Computed values

* gaseous Sn(tBu)(NMe2)3, name: (tert-butyl)tris(dimethylamido)tin: binary-encounter-Bethe (BEB) theory on G0W0 levels//ωB97X-D3(BJ) (remark: not checked against measurements) Maxwellian-averaged ionization rate coefficient at an electron temperature of 2 eV 1.6e-15 m³/s, Maxwellian-averaged ionization rate coefficient at an electron temperature of 3 eV 1.1e-14 m³/s, Maxwellian-averaged ionization rate coefficient at an electron temperature of 5 eV 6.2e-14 m³/s, Maxwellian-averaged ionization rate coefficient at an electron temperature of 10 eV 3.1e-13 m³/s
* gaseous SnMeBr2, name: dibromo(methyl)tin: binary-encounter-Bethe (BEB) theory on G0W0 levels//ωB97X-D3(BJ) (remark: not checked against measurements) Maxwellian-averaged ionization rate coefficient at an electron temperature of 2 eV 6.6e-16 m³/s, Maxwellian-averaged ionization rate coefficient at an electron temperature of 3 eV 5e-15 m³/s, Maxwellian-averaged ionization rate coefficient at an electron temperature of 5 eV 3e-14 m³/s, Maxwellian-averaged ionization rate coefficient at an electron temperature of 10 eV 1.4e-13 m³/s
* gaseous Nb(SiMe3)Cl4, name: tetrachloro(trimethylsilyl)niobium: binary-encounter-Bethe (BEB) theory on Hartree-Fock orbitals with an ωB97M-V threshold (remark: not checked against measurements) Maxwellian-averaged ionization rate coefficient at an electron temperature of 2 eV 5.1e-16 m³/s, Maxwellian-averaged ionization rate coefficient at an electron temperature of 3 eV 4.5e-15 m³/s, Maxwellian-averaged ionization rate coefficient at an electron temperature of 5 eV 3.3e-14 m³/s, Maxwellian-averaged ionization rate coefficient at an electron temperature of 10 eV 1.8e-13 m³/s
* gaseous In(CF3)2, name: bis(trifluoromethyl)indium: binary-encounter-Bethe (BEB) theory on G0W0 levels//ωB97X-D3(BJ) (remark: not checked against measurements) Maxwellian-averaged ionization rate coefficient at an electron temperature of 2 eV 1.8e-16 m³/s, Maxwellian-averaged ionization rate coefficient at an electron temperature of 3 eV 1.4e-15 m³/s, Maxwellian-averaged ionization rate coefficient at an electron temperature of 5 eV 1e-14 m³/s, Maxwellian-averaged ionization rate coefficient at an electron temperature of 10 eV 6.7e-14 m³/s
* gaseous AsCl2(hmds), name: (bis(trimethylsilyl)amino)dichloroarsine: binary-encounter-Bethe (BEB) theory on G0W0 levels//ωB97X-D3(BJ) (remark: not checked against measurements) Maxwellian-averaged ionization rate coefficient at an electron temperature of 2 eV 8.5e-16 m³/s, Maxwellian-averaged ionization rate coefficient at an electron temperature of 3 eV 7.6e-15 m³/s, Maxwellian-averaged ionization rate coefficient at an electron temperature of 5 eV 5.2e-14 m³/s, Maxwellian-averaged ionization rate coefficient at an electron temperature of 10 eV 2.8e-13 m³/s
* gaseous PH2(NEt2), name: (diethylamino)phosphine: binary-encounter-Bethe (BEB) theory on Hartree-Fock orbitals with an ωB97M-V threshold (remark: not checked against measurements) Maxwellian-averaged ionization rate coefficient at an electron temperature of 2 eV 7.5e-16 m³/s, Maxwellian-averaged ionization rate coefficient at an electron temperature of 3 eV 4.7e-15 m³/s, Maxwellian-averaged ionization rate coefficient at an electron temperature of 5 eV 2.6e-14 m³/s
* gaseous Co(allyl)(CO), name: (allyl)(carbonyl)cobalt: binary-encounter-Bethe (BEB) theory on Hartree-Fock orbitals with an ωB97M-V threshold (remark: not checked against measurements; its ionization threshold is unsure) Maxwellian-averaged ionization rate coefficient at an electron temperature of 2 eV 8.7e-16 m³/s, Maxwellian-averaged ionization rate coefficient at an electron temperature of 3 eV 4.3e-15 m³/s, Maxwellian-averaged ionization rate coefficient at an electron temperature of 5 eV 2e-14 m³/s
* gaseous SiFClBr2, name: dibromochlorofluorosilane: binary-encounter-Bethe (BEB) theory on G0W0 levels//ωB97X-D3(BJ) (remark: not checked against measurements) Maxwellian-averaged ionization rate coefficient at an electron temperature of 2 eV 2.5e-16 m³/s, Maxwellian-averaged ionization rate coefficient at an electron temperature of 3 eV 2.5e-15 m³/s, Maxwellian-averaged ionization rate coefficient at an electron temperature of 5 eV 1.8e-14 m³/s, Maxwellian-averaged ionization rate coefficient at an electron temperature of 10 eV 1e-13 m³/s